Computed values

According to optB88-vdW, the (001) ScAg2 surface (I4/mmm) (17.9 Å thick film) has a mean density of states in a window of roughly ±0.2 eV centred on E_F of 0.655 states/eV per atom.
According to PW91, ordered ZrSi1.5Ge0.5 (Pm) has a volume of 17.4 Å3/atom.
At the DFT (LDA) level, the (100) Ag2HgSiTe4 surface (I-42m) (12.4 Å thick film) shows an avg. NN distance r_NN of 2.582 Å, a film thickness measured between the outermost atomic centers of 12.61 Å and a minimum distance between any two atoms of 2.448 Å.
According to DFT-PBEsol, WMo2 (Fmmm) has a volume of 15.5 Å3/atom.
According to DFT-PBE, HfSn3O8 (P2/m) has an a of 4.847 Å, a lattice constant b of 3.233 Å and a cell length c of 9.686 Å.
At the MACE-MPA-0 (machine-learned potential) level, TiNiGeSi (Pmn21) shows a wavenumber of the lowest-lying optical phonon at the Brillouin zone centre (negative if imaginary) of 82.07 cm^-1.
According to DFT-PBEsol, the (110) YPdGe surface (F-43m) (6.8 Å thick film) (remark: doubtful: it includes the strain energy of another functional's geometry) has a surface energy per unit area of 1.23 J/m².
At the DFT-PBE level, a (111)-oriented film of strontium hydride (SrH2) (thickness of about 10 Å, with substitution of the outermost H by Br) shows an EA of 4.56 eV.
At the DFT (LDA) level, a two-dimensional crystal of HfTaSe4 (P2/m) (4-layer-thick film) shows an energy of cleavage of 0.38 J/m².
According to SCAN, ZrHfTi2O8 (P-1) (remark: doubtful: it includes the strain energy of another functional's geometry) has a formation enthalpy of -3.59 eV per atom.
At the r²SCAN+D3(BJ)-ATM level, a neutral La interstitial in La2MgIn9 (P-3m1) (36-atom cell, from the pure elements) (remark: doubtful: it includes the strain energy of another functional's geometry) shows a formation enthalpy of -2.10 eV.
According to DFT-r2SCAN, the Nb_W defect in a sheet of tungsten diselenide (WSe2) (25% Nb-doped) has a z_max − z_min of the atomic positions of 3.325 Å, an average distance from the impurity site to the 6 nearest atoms of 2.577 Å and a ΔA_atom/A_atom of 2.937 %.